DFT results

formula; symmetry; system; functional; result
RbTe; Pbam; +0.8% uniaxial strain along [100]; PBEsol; "longest distance from Rb to its first shell of neighbours 3.915 Å; mean transverse strain -0.164 %"
orthorhombic Br3ClI2Rb2W; Fmm2, No. 42; +0.5% uniaxial strain parallel to [100]; r2SCAN; longest distance from Rb to its first shell of neighbours 3.899 Å